First-principles data

We ran r2SCAN on GaTi₄N₃ (space group P6₃/mmc, hexagonal) and found that its volume is 11.2 Å³ per atom.
We ran Miller's rule for second-harmonic generation (r2SCAN's χ⁽²⁾, scaled to HSE06's gap) on Cs₂KTa(O₂)₄ (space group I4̄2m, tetragonal) and found that its phase-matched effective d at 1064 nm in the best direction is 0.00 pm/V.
When BiInTe (space group P2₁/m, monoclinic) is calculated with HSE06, the computed band gap is 0.89 eV.
We ran r2SCAN with the coupling to phonons on SrLaGa3 (space group Cmcm) (spin-orbit: if heavy) and found that its Sommerfeld coefficient γ in r2SCAN, with any correction for spin-orbit coupling is 14.04 mJ/(mol K²).
When ordered PtSe₀.₂₅S₀.₇₅ (space group P4̄m2, tetragonal) is calculated with HSE06, the computed band gap is 1.58 eV.
When NiMnSb₂O₆ (space group C2/c, monoclinic) (transition: Curie) is calculated with HSE06 fit to orders, the mean-field Curie temperature by the fit to orders in HSE06 is 145 K and the Curie-Weiss temperature by the fit to orders in HSE06 is 135 K.
When pyrochlore Y₂Pt₂O₇ is calculated with HSE06, of the electrons alone, at long wavelengths, the birefringence is 0.000 and the refractive index is 2.369.
When C40 tantalum disilicide (space group P6₄22, hexagonal) is calculated with r2SCAN+rVV10, the net moment is 0.00 μB per atom.
When BaMg₂Si₂O₇ (space group C2/c, monoclinic) is calculated with r2SCAN, harmonic, the lowest optical phonon at Γ (negative if imaginary) by r2SCAN is 54 cm⁻¹, the highest phonon at Γ without the LO shift by r2SCAN is 1041 cm⁻¹, the lowest phonon among the waves that double the cell (negative if imaginary) by r2SCAN is 32 cm⁻¹, the most imaginary phonon (negative, or 0 if there is none) by r2SCAN is 0 cm⁻¹, the top of the phonon spectrum by r2SCAN is 1059 cm⁻¹ and the mean phonon frequency by r2SCAN is 448 cm⁻¹.
We ran r2SCAN+D4 on Ti₃Se₂S₄ (space group P3m1, trigonal) and found that its bulk modulus is 37 GPa.
We ran r2SCAN on Zn₃BeS₄ (space group I4̄2m, tetragonal) and found that its shear modulus is 42 GPa and its Young's modulus is 108 GPa.
When MgIn₂F₈ (space group C2/m, monoclinic) is calculated with r2SCAN+rVV10, the energy of formation is -3.12 eV per atom.
We ran r2SCAN's bands fitted to HSE06's (with spin-orbit coupling) on ScGa(BO3)2 (space group R-3) and found that its band gap of the bands used, in HSE06 with spin-orbit coupling is 6.51 eV.
When rocksalt magnesium selenide (space group Fm3̄m, cubic) is calculated with HSE06, the computed band gap is 2.67 eV. As measured, MgSe (zinc blende, F-43m) has a band gap of 4.05 eV (300 K).
We ran Boltzmann equation in the hybrid HSE06, with Sc's mass set to 300 on ordered Sc₀.₅Ga₀.₅N (space group Pmc2₁, orthorhombic) (temperature: 300, mass of: Sc, mass: 300.0) and found that its mean lattice thermal conductivity at 300 K by the Boltzmann equation in HSE06, with one element's mass changed is 30.18 W/(m K), its lattice thermal conductivity in its best direction at 300 K by the Boltzmann equation in HSE06, with one element's mass changed is 40.40 W/(m K), its lattice thermal conductivity in its worst direction at 300 K by the Boltzmann equation in HSE06, with one element's mass changed is 21.33 W/(m K), its ratio of the best direction's lattice thermal conductivity to the worst's at 300 K by the Boltzmann equation in HSE06, with one element's mass changed is 1.89, its mean lattice thermal conductivity with one isotope of each element at 300 K by the Boltzmann equation in HSE06, with one element's mass changed is 30.53 W/(m K) and its mean width of the phonons, as a share of their frequency, at 300 K by the Boltzmann equation in HSE06, with one element's mass changed is 0.60 %.
When ScZrN₂ (space group P4/mmm, tetragonal) is calculated with phonons alone in r2SCAN, at 300 K, the mean free path of electrons at 300 K in r2SCAN, with any correction for spin-orbit coupling is 10.7 nm and the phonon-limited resistivity at 300 K in r2SCAN, with any correction for spin-orbit coupling is 10.69 μΩ cm.
When TiWRe (space group P4mm, tetragonal) is calculated with r2SCAN, the density is 15.11 g/cm³, the energy above competing phases is 75 meV/atom, the cohesive energy is 7.02 eV/atom and the states at Fermi level is 0.48 per eV per atom.
We ran HSE06 on Ni₄CoO₈ (space group C2/m, monoclinic) and found that its energy of formation is -1.00 eV per atom.
When Ba₇Bi₃O₂ (space group I4/mmm, tetragonal) is calculated with Meep, on r2SCAN, the wire-grid extinction ratio at 365 nm is 22.7 dB and the wire-grid transmittance at 365 nm is 67 %.
We ran the Boltzmann equation for a metal (on r2SCAN's electron-phonon coupling, with PBEsol's spin-orbit correction) on TaReSi (space group P6̄2m, hexagonal) and found that its mean free path of electrons at 300 K in r2SCAN, with any correction for spin-orbit coupling is 1.4 nm, its phonon-limited resistivity at 300 K in r2SCAN, with any correction for spin-orbit coupling is 164.04 μΩ cm, its resistivity at 300 K of a square wire 8 nm wide in r2SCAN, with any correction for spin-orbit coupling is 106.5 μΩ cm, its Drude lifetime of the electrons at 300 K in r2SCAN, with any correction for spin-orbit coupling is 3.9 fs, its ratio of the highest to the lowest resistivity by direction in r2SCAN, with any correction for spin-orbit coupling is 2.54 and its phonon-limited resistivity at 300 K along the best direction in r2SCAN, with any correction for spin-orbit coupling is 97.78 μΩ cm.
We ran r2SCANh, of the electrons alone, at long wavelengths on ErInO3 (space group P63cm) and found that its birefringence is 0.029 and its refractive index is 1.966.
When MnGa₄ (space group Im3̄m, cubic) is calculated with r2SCAN, the mean ε2 of the transitions between bands from 800 to 2500 nm is 9.6, the mean absorption of a small sphere in water from 700 to 1350 nm is 4.2 μm² per μm³ and the mean absorption of a small sphere in water from 400 to 700 nm is 7.1 μm² per μm³.
When CaLa2PtO6 (space group P21/c) is calculated with r2SCAN, the volume is 13.8 Å³ per atom.
When RbCuHfSe3 (space group P21/m) is calculated with Boltzmann equation in r2SCAN, the share of the lattice thermal conductivity that is tunnelling between modes at 300 K by the Boltzmann equation in r2SCAN is 8.35 %, the ratio of the best direction's lattice thermal conductivity to the worst's at 300 K by the Boltzmann equation in r2SCAN is 3.90, the lattice thermal conductivity in its worst direction at 300 K by the Boltzmann equation in r2SCAN is 0.58 W/(m K), the mean width of the phonons, as a share of their frequency, at 300 K by the Boltzmann equation in r2SCAN is 3.13 % and the mean lattice thermal conductivity at 300 K by the Boltzmann equation in r2SCAN is 1.39 W/(m K).